{"compound": "extra Mn atom in amorphous fluorosilicate glass (SiOF) with 7% F", "system": "q = +1, ensemble mean over amorphous models, lowest-energy site in each", "method": "r²SCAN", "remark": "the glass is a bond-switching model", "QB(Mn) [e]": 0.97, "total spin moment of the cell [μ_B]": 6}
{"compound": "B₂Ti", "space_group": "P6/mmm, hexagonal", "system": "Mn diffusion by exchange with a vacancy, Ti-site substitutional–vacancy pair, vacancy also on the Ti site", "method": "r²SCAN", "Bader charge on Mn at the saddle point [e]": 0.80, "magnetic moment of Mn at the transition state [μ_B]": 2.83, "relaxation volume ΔV_rel at the transition state [Å^3]": 3.1, "shortest Mn–B separation in the transition-state geometry [Å]": 2.26, "shortest Mn–Ti separation in the transition-state geometry [Å]": 2.54}